Computed values

Within DFT-r2SCAN, CsRb3Tl2Ag2Te4 in Pm is found to have a computed direct gap E_g,dir of 1.762 eV.

InAl3PSb3 in R3m was studied in rev-vdW-DF2, where its directional harmonic mean hole mass ⟨1/m_h*⟩⁻¹ equals 0.155 m_e.